First-principles data

SrPdZn3 [Cmcm] / r2SCAN meta-GGA / unscreened plasma energy of free electrons 5.11 eV / least unscreened plasma energy over polarisations 4.39 eV / lowest plasmon 10.82 eV / plasmonic quality −ε1/ε2 at 633 nm 1.2 / sunlight absorbed by an opaque piece 25 % / daylight through a 10 nm film 31 %